First-principles data

Q: What does HISS + transition-state theory with a kT/h prefactor give for a regular O atom near the interface of SiO2 on Si0.75Ge0.25(001) strained to Si (0.5 Å into the amorphous SiO2 from interface 2, total charge +1, reaction: H in a bond of the channel → H on the interface's O) (remark: one path at one site in one model; an end point may not be fully relaxed; more than one step, with one saddle converged; not checked against measurements)?
A: The log10 of the backward rate constant in s⁻¹, including ZPE correction, at 125 °C is -1.4 and the log10 of the backward rate constant in s⁻¹, including ZPE correction, at 400 °C is 4.7.